DFT results

one Kr atom on free-standing graphene with a six-atom hole (one ring), at the penetration transition state; r²SCAN+rVV10; harmonic frequency of the adsorbate's highest mode (frozen substrate): 108 cm-1; harmonic vib. freq. of the guest (2nd highest, frozen host): 106 cm-1
OH-terminated amorphous SiO₂ (4.1 OH nm⁻²), TaCl5 adsorbed, surface cell area 1.45 nm²; transition-state theory on rev-vdW-DF2//r²SCAN+rVV10 (remark: not checked against measurements; one patch of a glass that a learned potential made; the slab has a lower form); Arrhenius E_des for intact molecular desorption at 250 °C: 0.91 eV; log10 of the first-order rate constant for molecular desorption in s⁻¹ at 150 °C: 6.7; log10 of the first-order rate constant for molecular desorption in s⁻¹ at 250 °C: 8.9; log10 of the first-order rate constant for molecular desorption in s⁻¹ at 350 °C: 10.3; log10 of the first-order rate constant for molecular desorption in s⁻¹ at 450 °C: 11.2
the aqueous cleavage of the Si-H bond of SiHF2-H by HF, 3 further explicit waters, etchant at 1 mol/L, associative path; r²SCAN-D4/SMD//B3LYP-D4 (remark: this method missed its lab check); free energy of the pre-reaction complex with respect to the isolated reactants at 25 °C: 20.7 kJ/mol; first transition-state Gibbs energy referenced to infinitely separated reactants (silicon–fluorine bond formation and 2 hydrogen transfers, 25 °C): 21.6 kJ/mol; free energy of the adduct intermediate relative to the isolated reactants at 25 °C: 5.3 kJ/mol; Gibbs free energy of TS2 (Si–H bond cleavage with H transfer) relative to the separated reactants at 25 °C: 35.5 kJ/mol; Gibbs energy ΔG of the post-reactive complex relative to the reactants at infinite separation (25 °C): -88.2 kJ/mol
Ge-site-doped SiGe (F-43m) with 2.2×10²⁰ P atoms per cm³ (0.926% of that sublattice), long-range-ordered alloy, regularly spaced neutral dopants, constrained to the pristine r2SCAN cell, no SO coupling; TASK on r²SCAN geometries (remark: not checked against measurements); rigid-band E_F − E_CBM of the pure host at equal electron concentration: 0.104 eV; g(E_F) of the undoped host in the rigid-band model at equal electron concentration: 3.1e+21 per eV per cm³
isolated neutral Pd–Hf atom pair, energies in the center-of-mass system, classical scattering by the repulsive branch of the lowest state identified; scalar-relativistic r²SCAN (remark: not checked against measurements); diffusion cross section at 100 eV: 4.81 Å²; diffusion cross section at 300 eV: 3.23 Å²; diffusion cross section at 1000 eV: 1.93 Å²; diffusion cross section at 3000 eV: 1.09 Å²
hexagonal InN (P6₃mc), slip by 1/3[11̄00] on the (0001) plane, glide set, hole-doped to 2×10²⁰ h⁺/cm³; PBEsol on r²SCAN geometries (remark: not checked against measurements); unstable stacking fault energy γ_usf with relaxation only normal to the slip plane: 1371 mJ/m²; generalized stacking fault energy (GSFE) at the end of the slip path, relaxed only normal to the fault plane: 67.9 mJ/m²
ZrCp(NMe2)3 adsorbed on Si0.5Ge0.5(100)-(2×1), with one Cl on each dimer atom, 0.82 intact molecules per nm²; r²SCAN+rVV10 (remark: the gap nearly closes, so it's sensitive to the cell and method; one random arrangement of the alloy); deformation energy of the substrate: 0.01 eV; adsorbate distortion energy: 0.03 eV; interaction energy (E_int) of the distorted fragments, adsorbate and surface: -0.65 eV; nonlocal dispersion contribution to the adsorption energy: -0.49 eV
clean (0001) facet of Ru, reaction Si(OH)(OtBu)3 → Si(OtBu)3* + OH* (Si(OH)(OtBu)3 = tris(tert-butoxy)(hydroxy)silane), surface cell area 1.01 nm²; r²SCAN+rVV10 (remark: this method missed its lab check on barriers; a lower path may exist; crowded by its periodic images); activation barrier from the adsorbed state: 0.84 eV; transition-state energy relative to the separated reactants: -0.93 eV
monoclinic InGaZnO₄ (P2/m), S on the O site, Ga and Zn ordered in rows, charge +1, spin 1/2, on the O site with 2 Ga and 2 Zn at a mean 2.03 Å, about Cs symmetry, nucleus: S with 2 Ga at 2.25 Å and 2 Zn at 2.27 to 2.46 Å, part of the defect and with the most spin; DFT-HSE06 (remark: this charge is never the stable one; the isotropic part lacks core polarization); A_iso(³³S): 31.3 MHz; ³³S axial hyperfine coupling constant b (where A∥ = a + 2b): 62.8 MHz
rutile SnO2 (P42/mnm), Al on Sn's site next to F on O's site, charge 0, atom: F with 2 Sn at 2.17 Å, 1 Al at 2.25 Å and 5 O at 2.62 to 2.80 Å, part of the defect; DFT-r2SCAN; QTAIM atomic charge of F in the ground state: -0.81 e
α-Al₂O₃ (R3̄c), Gd on the Al site, direction-averaged value for charge-neutral defects; HSE06 (partly with r²SCAN force constants) + T-matrix and Boltzmann transport (remark: the same calculation in r2SCAN missed its lab check; may not be converged in the phonon mesh); lattice heat conductivity for 1 × 10¹⁷ defects per cubic centimetre at 300 K: 37.3 W/m·K; lattice thermal conductivity at 300 K for a defect concentration of 1 × 10¹⁸ cm⁻³: 36.9 W/m·K; phonon contribution to the thermal conductivity at 300 K with 1 × 10¹⁹ defects per cm³: 34.3 W/m·K; phonon thermal conductivity at 300 K and a defect density of 1 × 10²⁰ cm⁻³: 24.2 W/m·K; lattice thermal conductivity at 300 K for a defect concentration of 1 × 10²¹ cm⁻³: 9.82 W/m·K
vacuum-separated Hf₀.₅Zr₀.₅O₂ (111) slab containing 4 cation planes and constructed from the non-centrosymmetric orthorhombic structure (space group Pca2_1), polar axis: c, ordering: alternate Hf and Zr planes, adsorbates: none; r²SCAN+rVV10 (remark: not checked against measurements); average bond length in cation layer 1 from the positive polar surface: 2.110 Å; average bond length in cation layer 2 from the positive polar surface: 2.129 Å; average bond length in cation layer 3 from the positive polar surface: 2.134 Å; average bond length in cation layer 4 from the positive polar surface: 2.115 Å
amorphous In-Ga oxide (In:Ga = 1:2), In atom (bonded to 5 O; to 6 O without the defect; 3.62 Å from the defect) at an O vacancy holding one H (charge +1; as H on metal; the missing O was bonded to 4 In; nearest metals In at 2.1 Å, In at 2.2 Å, In at 2.3 Å, Ga at 3.3 Å and In at 3.6 Å); DFT-r2SCAN (remark: such values missed their lab check, which had only other elements; a learned potential made the glass); QCC C_Q for In-115: -379 MHz; quadrupolar asymmetry: 0.56
uncovered (0001) face of cobalt, Cl atom (bonded to 3 Co of the surface; one of 2 alike) of the adsorbed product of the step MoO2Cl* → MoO2* + Cl* (earlier: MoO2Cl2 dissociates at its bond to Cl), 1.19 nm⁻² coverage; r²SCAN+rVV10 (remark: the product may have lower forms); shortest Cl(adsorbate)–Co(surface) bond length: 2.32 Å; Cl-Co bond length to surface (max): 2.34 Å; height above the topmost non-hydrogen atom of the adsorbate-free surface: 1.9 Å
amorphous indium-zinc oxide (1:3 In:Zn), Zn atom (bonded to 4 O; 3.98 Å from the defect) at interstitial H (charge +1; as a hydroxyl; nearest metals Zn at 2.5 Å, Zn at 2.5 Å, Zn at 2.6 Å, Zn at 2.6 Å and Zn at 2.6 Å); LAK on r²SCAN geometries (remark: such values missed their lab check; a learned potential made the glass; includes a lasting rearrangement of the glass); electric quadrupole interaction constant C_Q(⁶⁷Zn): 24.4 MHz
gaseous n-C4F9, name: nonafluorobutyl radical; ωB97X-D3(BJ); zero-point vibrational energy: 1.359 eV
uncovered (111) face of rhodium, surface Rh atom (bonded to 9 Rh, and to Ta of the adsorbate; level with the adsorbate-free surface's top heavy atom) beside intact adsorbed TaF5, 1.01 nm⁻² coverage; r²SCAN on r²SCAN+rVV10 geometries; atoms-in-molecules (AIM) charge on Rh in the ground state: -0.37 e; atoms-in-molecules (AIM) charge on Rh with the core vacancy present and its charge counted: -0.44 e
bare anatase TiO2(101), ordered monolayer of the carboxylic acid C5H10O2 (R-COOH → RCOO* + H*, R = butyl, H* on a surface anion), 3.45 molecules per nm², 2 per cell; optB88-vdW on rev-vdW-DF2 geometries (remark: not checked against measurements); energy of reaction per attached molecule starting from the unfunctionalised substrate and the gas (negative if downhill): -1.81 eV
gas-phase reaction tmeda → CH3N(CH3)CH2CH2 + N(CH3)2, tmeda: tetramethylethylenediamine; r²SCAN+rVV10//PBE0-D3(BJ) (remark: not checked against measurements); Δ_rH(298 K): 285.0 kJ/mol
bare Mo(110), reaction [C4H9S]* + TaCl5 → Cl* + [C4H9S]TaCl4 at a full inhibitor layer of butanethiol (bound by BuSH → C4H9S* + ½ H2; 5.9 per nm²), 1.54 nm² cell; r²SCAN+rVV10 (remark: an inhibitor lifts off the surface, over an unknown barrier; includes a rearrangement of the surface); Bader atomic charge of the Mo atom taking part in the reaction, at the transition state: 0.04 e; Bader atomic charge of the S atom taking part in the reaction, at the transition state: -0.49 e; Bader atomic charge of the Ta atom taking part in the reaction, at the transition state: 1.84 e; Bader atomic charge of the Cl atom taking part in the reaction, at the transition state: -0.65 e
dissociative electron attachment to gas-phase (CF₃)₂CHOH yielding F⁻ and CF₃CH(CF₂)OH, parent molecule: hexafluoroisopropanol; ωB97M-V//ωB97X-D3(BJ) (remark: not checked against measurements); 0 K thermochemical limit for the reaction: 2.03 eV
monoclinic HfO₂ (P2₁/c), interstitial H atom adjacent to an interstitial N atom, charge +1, spin 1/2, about C1 symmetry, nucleus: N with 1 H at 1.05 Å, 1 O at 1.35 Å and 4 Hf at 2.18 to 2.83 Å, part of the defect and with the most spin; r²SCAN on HSE06 geometries (remark: this charge is never the stable one; in a test radical the isotropic part was over 25% off the all-electron value); isotropic hyperfine parameter A_iso of ¹⁴N: 49.8 MHz; dipolar hyperfine coupling T of ¹⁴N (A∥ = A_iso + 2T): 38.4 MHz
cubic CoSi₂ (Fm3̄m), Pt solute, Δμ_i ≤ 0 and vacancy E_f ≥ 0 as the only bounds on the rich limits, no limits from other compounds; optB86b-vdW on r²SCAN geometries (remark: not checked against measurements); Q_int (equilibrium, Co-rich, from the most stable site): 2.84 eV; Q_int (equilibrium, Si-rich, from the most stable site): 3.68 eV
InP, interstitial N atom; r²SCAN+rVV10 with HSE06 band edges (remark: a lower state may be missing; such peaks were too low in GaN); luminescence band maximum for radiative capture of an electron by the defect with charge +1: 0.53 eV
(Ca, Si)-codoped w-AlN with Ca on 8.33% and Si on 8.33% of cation sites, (0001)-oriented film at 0% epitaxial strain, biaxial, one Al₄₀Ca₄Si₄N₄₈ special quasirandom structure, uniform switching through the hexagonal layered (h-BN-type) phase; DFT-r2SCAN (remark: not checked against measurements); ΔE_sw (switching barrier): 472.0 meV per formula unit; relative energy of the reversed state (initial state = 0, dopants not redistributed): 1.9 meV per formula unit; P_s along c (ΔP/2): 132.5 μC/cm2
gaseous Zr(OiPr)2, name: diisopropoxozirconium; ωB97M-V//ωB97X-D3(BJ) (remark: a ground state's spin is unsure; spin-contaminated); energy of the relaxed cation relative to the cation at the neutral geometry: -0.21 eV; energy of the optimised anion relative to the vertically formed anion: -0.37 eV
uncharged aqueous species [Sb(NH₂OH)(OH)₃], seesaw, singlet, ligand bound by 1 amine N, protonated at O on N; ligand, in any protonation state: hydroxylamine; ωB97M-V/SMD//B3LYP-D4 with no outer waters; E_HOMO: -9.360 eV; ε_LUMO (orbital may be diffuse): 0.916 eV; implicit solvation energy: -82.7 kJ/mol; net dipole moment: 5.22 D
Cl loss from CF₂ClI⁺ to give CF₂I⁺ in the gas phase; ωB97M-V//ωB97X-D3(BJ) (remark: not checked against measurements); dissociation energy at 0 K: 1.42 eV
zinc-blende SiC, Sr on the C site; DFT-HSE06; Sr–Si nearest-neighbour bond length for charge +4: 2.63 Å; Sr off-site displacement, q = +4: 0.15 Å; Sr–Si nearest-neighbour bond length for charge +3: 2.67 Å; Sr off-site displacement, q = +3: 0.11 Å; Sr–Si nearest-neighbour bond length for charge +2: 2.49 Å; Sr off-site displacement, q = +2: 0.92 Å
reaction CH₃CHCH(a) → CH₃CCH(a) + H(a) on IrSi(011), Si termination, b < a < c axis convention; optB88-vdW//rev-vdW-DF2 (remark: the same calculation in rev-vdW-DF2 missed its lab check); transition-state energy relative to the adsorbed reactant: 1.06 eV
Si(110):H, reaction SiH3CH3(g) + H* → SiH2CH3* + H2(g) (exchange with a surface group; the molecule's Si atom gives one of its own H atoms to the leaving group, and takes the surface's) at a surface Si atom, cell area 1.25 nm²; HSE06-D3(BJ)//r²SCAN+rVV10 with a ωB97M-V cluster correction (remark: not checked against measurements; a lower path may exist); activation energy from the adsorbed state: 2.70 eV; transition-state energy relative to the separated reactants: 2.45 eV; reverse activation energy relative to the adsorbed products: 2.50 eV; maximum rise in energy from any state to a later one on the full reaction and desorption profile: 2.70 eV
hydrogen-terminated germanium (111) with one Ge-H bond per top-layer atom, etch step (*Ge)GeF3 + HF(g) → *GeH + GeF4(g) (HF breaking the last Ge-Ge back bond; once the site has reacted with 2 HF), cell area 1.25 nm²; transition-state theory on HSE06-D3(BJ)//r²SCAN+rVV10 with a ωB97M-V cluster correction (remark: r2SCAN+rVV10 missed its lab check on barriers; a barrierless path may exist; other bonds change too); log₁₀[r(1 Torr, 25 °C)/s⁻¹] for reaction from the gas phase (r per free site): -29.4; log₁₀[r(1 Torr, 250 °C)/s⁻¹] for reaction from the gas phase (r per free site): -15.6; log₁₀[r(1 Torr, 600 °C)/s⁻¹] for reaction from the gas phase (r per free site): -8.2; log10 of the elementary-step rate constant in s⁻¹ from the adsorbed state at T = 25 °C: -25.6; log10 of the elementary-step rate constant in s⁻¹ from the adsorbed state at T = 250 °C: -9.6; log10 of the elementary-step rate constant in s⁻¹ from the adsorbed state at T = 600 °C: -1.0